Compound; Functional; Remark; Hole barrier from the lower sheet into the upper [eV]
SbI3/WS2 van der Waals heterostructure; r²SCAN+rVV10 with HSE06 band edges; this method failed a lab check: barrier for holes; 0.604